Calculated properties

* rock-salt ScS (Fm-3m): DFT-PBEsol lattice constant a 5.145 Å, density 3.756 g/cm³, mean distance to the nearest neighbour 2.572 Å, shortest distance between two atoms 2.572 Å [experiment: a = 5.199 Å (NaCl type, 298 K), density = 3.66 g/cm³ (NaCl type, 298 K)]
* CdCu3O4 (P3m1), neutral Va_Cu center (site 3 of 3), cell size N_atoms = 32: DFT-HSE06 net spin moment of the cell 13 μB, largest spin moment on one atom 0.790 μB
* Na4O8SSe (F222): MACE-MPA-0 (machine-learned potential) shear modulus (Hill average) 20.18 GPa, Young's modulus (Hill average) 51.52 GPa, highest zone-centre vibration of the computed cell 1017 cm⁻¹, energy of mixing from Na2SO4 and Na2SeO4 in the Fddd structure 6.321 meV/atom, Poisson's ratio (Hill average) 0.276, longitudinal speed of sound in a polycrystal 4.832 km/s
* ordered In0.5Ga0.5Te(11-20) slab (R-3m), slab thickness = 4.2 Å: RPBE ionization potential 5.05 eV
* C4Hf2TiW (C2/m): DFT-PBE lowest optical phonon at the zone centre (negative if imaginary) 113.7 cm⁻¹
* Cs2F6InSc (Fm-3m): DFT-PBE volume 21.2 Å³ per atom
* InS(010) slab (Pnnm), slab thickness = 5.3 Å: DFT-r2SCAN work function 4.82 eV
* Mg2Si (Fm-3m): DFT (LDA) calculated band gap 0.24 eV [experiment: band gap = 0.78 eV (antifluorite, indirect, extrapolated to 0 K, electrical measurements)]